DFT results

compound & space group & system & theory & cleavage energy E$_{cl}$ [J m-2] \\
\hline
S$_{10}$Sn$_{4}$Ti & C2/m & 2D form, thickness of 2 layers & PBE+D3(BJ) & 0.37 \\
Janus SSeSn & - & 2D form, thickness 1 layer & PET-OMat-S+D3(BJ) (machine-learned potential) & 0.33 \\
MoSSe & P6$_{3}$mc & 2D form, thickness of 4 layers & CHGNet 0.3.0+D3(BJ) (machine-learned potential) & 0.54 \\
WSSe & Imm2 & sheet, 1 layer & rev-vdW-DF2 & 0.42 \\
ordered Hf$_{0.5}$Zr$_{0.5}$S$_{2}$ & P2/m & 2D form, thickness of 2 layers & r²SCAN+D3(BJ)-ATM & 0.27 \\
Mo2SSe3 & C2/m & sheet, 1 layer & SevenNet-0+D3(BJ) (machine-learned potential) & 0.50 \\
BiInSe2Te & R3m & sheet, 1 layer & PBE+D3(BJ) & 0.40 \\
Pt2SSeTe2 & P3m1 & sheet, 2 layers & PBE+D3(BJ) & 0.86 \\
AlClO & Pmmn & 2D form, thickness of 2 layers & r²SCAN+D3(BJ) & 0.25 \\
BrCrS & Pmmn & 2D form, thickness of 2 layers & LDA & 0.16 \\
CrGe$_{2}$MoTe$_{6}$ & R3 & 2D form, thickness of 2 layers & PBE+D3(BJ) & 0.51 \\
Al$_{2}$GeI$_{2}$Pb & P3m1 & 2D form, thickness 1 layer & PBE+D3 & 0.29 \\
berndtite (S$_{2}$Sn) & P$\bar{3}$m1 & 2D form, thickness of 5 layers & PET-OMAD-S+D3(BJ) (machine-learned potential) & 0.52 \\
CoI$_{2}$O$_{8}$ & R$\bar{3}$ & 2D form, thickness 1 layer & rev-vdW-DF2 & 0.23 \\
MoSeTe & P2$_{1}$/m & 2D form, thickness of 2 layers & PBE+D3(BJ) & 0.55 \\
AsBrPt & P3m1 & 2D form, thickness 1 layer & PBE+D3(BJ) & 0.42 \\